Calculated properties

BEEF-vdW run on Mo2WN6 in C222 finished: bulk elastic modulus = 96 GPa
PBEsol run on Sr4Sc4In3Ga in I4mm, -1% axial strain in the [110] direction finished: electronic density of states near the Fermi level (within about 0.4 eV) = 0.789 states/eV per atom, elastic strain energy = 0.553 meV/atom, uniaxial normal stress (compression negative) = -0.392 GPa
HSE06 run on KCsO in P4/nmm finished: formation enthalpy = -0.76 eV per atom
HSE06 run on Cd6ZnSe7 in R3m finished: calculated minimum direct band gap = 1.524 eV
HSE06 run on InAlO2 in Cm finished: calculated minimum direct band gap = 1.188 eV
HSE06 run on Ca2AuN in R3m finished: calculated band gap = 1.04 eV
PBEsol+DMFT run on RhNiP in F-43m finished: largest long-lived d-shell local moment in the paramagnetic state = 0.065 μB, largest equal-time local magnetic moment of any d shell = 1.201 μB, ratio of the quasiparticle effective mass to the band mass = 1.187
r2SCAN run on KInSi in P-6m2 (remark: doubtful: the gap is so narrow that the bands may be inverted) finished: harmonic mean of the directional hole effective masses = 0.371 m_0
HSE06 run on In4NSb3 in P3m1 finished: formation enthalpy = 0.16 eV per atom
PBEsol run on IrIn6 in P4/mmm, P = 2 GPa finished: cell volume per atom = 22.9 Å3/atom
HSEsol run on Hf2N2S in P-3m1, P = 6 GPa finished: calculated minimum direct band gap = 2.909 eV
LDA run on CaCo2O6 in P-31m (remark: doubtful: it includes the strain energy of another functional's geometry) finished: formation enthalpy = -1.65 eV per atom
PBEsol run on Y6Ge3Se2S in C2/m, +0.75% biaxial strain in the (001) plane (remark: without LO-TO splitting) finished: highest Γ-point phonon frequency = 223 1/cm
PBEsol run on HgBe4Se4Te in Imm2 finished: static dielectric constant ε_0 = 12.2
r2SCAN run on BaAuZn2Sn in I4mm finished: calculated density = 8.039 g/cm^3, mean distance to the closest neighbouring atom = 2.852 Å, a = 4.632 Å, unit-cell edge length c = 11.24 Å, mean Ba-site bond distance (CN = 16) = 3.606 Å
mBJ run on gallium arsenate in I-4 finished: CBM effective mass = 0.71 m_0
HSE06 run on layered lithium cobalt oxide, +3.6% axial strain in the [1-100] direction finished: calculated minimum direct band gap = 4.240 eV
PBEsol run on NbRh2Al3 in P4/mmm finished: electronic density of states near the Fermi level (within about 0.4 eV) = 0.380 states/eV per atom, highest Γ-point phonon frequency of the simulation cell = 399.1 1/cm
vdW-DF-cx run on BaAu2Si2 in I4/mmm finished: electronic density of states near the Fermi level (within about 0.2 eV) = 0.372 states/eV per atom
PET-OMat-S (machine-learned potential) run on RuIrPbO6 in P312, P = 8 GPa finished: cell volume per atom = 12.7 Å3/atom
HSE06 run on Ni2Pd7 in Fmmm finished: magnetic moment = 0.51 Bohr magnetons per atom
r2SCAN run on Rh3Ru in Pm-3m finished: electronic density of states near the Fermi level (within about 0.2 eV) = 1.168 states/eV per atom, average v_F = 5.330 10⁵ m/s
GFN1-xTB (tight binding) run on InB4NAs4 in R3m, +2.4% equibiaxial strain in (10-10) finished: wavenumber of the lowest-lying optical phonon at the Brillouin zone centre (negative if imaginary) = 54.50 1/cm
PBEsol run on Ta2CrIr in P4/mmm finished: wavenumber of the lowest-lying optical phonon at the Brillouin zone centre (negative if imaginary) = 109.4 1/cm
PBEsol run on CdHg3Sn4Se4 in P3m1 (remark: doubtful: differences from other cells or methods may come from unequal k-meshes, smearings or other settings) finished: highest Γ-point phonon frequency of the simulation cell = 153.7 1/cm
HSE06 run on GaAl5N6 in P3m1, -2% axial strain in the [0001] direction finished: calculated minimum direct band gap = 4.787 eV
HSE06 run on Ag4Li2InGa in Cmmm, same cell size and shape as Ag4Zn2InGa finished: electronic density of states near the Fermi level (within about 0.2 eV) = 0.267 states/eV per atom
PBEsol run on In2AlGaSe4 in Cm finished: cell volume per atom = 25.7 Å3/atom
HSE06 run on MgZn4S3Te2 in Imm2 (remark: without LO-TO splitting) finished: highest Γ-point phonon frequency = 354 1/cm
r2SCAN run on K6O2S in P-31m finished: wavenumber of the lowest-lying optical phonon at the Brillouin zone centre (negative if imaginary) = 29.49 1/cm
r2SCAN+rVV10 run on CaPbMo2O8 in I-4 finished: formation enthalpy = -2.39 eV per atom
r2SCAN run on Y3BiO in Pm-3m finished: a = 4.800 Å, calculated density = 7.382 g/cm^3, mean distance to the closest neighbouring atom = 2.599 Å, mean interatomic distance between bismuth and its 12 nearest neighbouring atoms = 3.394 Å